Simulation summary

1. Mn-In-Sn compound Mn₂InSn (P4/mmm, tetragonal): rev-vdW-DF2 (remark: not the ground state) net magnetization 1.49 Bohr magnetons per atom